According to GGA-PBEsol, TiSiC2 [R3m] has an elastic constant C13 of 101.9 GPa, an elastic constant C33 of 372.4 GPa, an elastic constant C44 of 23.56 GPa and a VRH Poisson's ratio of 0.348.
At the rVV10 level, AlAs (at 0.5 GPa) shows a hole effective mass (harmonic mean over directions) of 0.212 m₀.
At the r²SCAN level, Zr3Sn [Pm-3n] (on the lattice of Nb3Sn) shows a DOS within ~0.2 eV of EF of 1.111 states/eV per atom.
According to GGA-PBEsol, WNbMo2 [P2/m] (on the lattice of TaNbMo2) has a ρ(300 K) of 5 μΩ cm.